Simulation summary

| Crystal | System | Theory | Remark | net growth per cycle (GPC) of Mo at 100 °C [atoms/nm²] | net growth per cycle (GPC) of Mo at 200 °C [atoms/nm²] | net growth per cycle (GPC) of Mo at 300 °C [atoms/nm²] | net growth per cycle (GPC) of Mo at 400 °C [atoms/nm²] |
|---|---|---|---|---|---|---|---|
| thermal ALD of Mo on Mo(321) from MoO2Cl2, then Si2H6 | doses: 10 Pa for 2 s then 100 Pa for 10 s, with 5 s purges | a mean-field microkinetic model on optB88-vdW//rev-vdW-DF2 (worse than guessing on published processes) | this model missed its lab check; every site acts as a step edge in the model; some by-products' volatility is assumed; saturation is unsure, as dense layers rebuild the surface; no growth of Mo, with solid SiO2 favoured; that may be false, as this functional puts deposition too far uphill | 0.00 | 0.00 | 0.00 | 0.00 |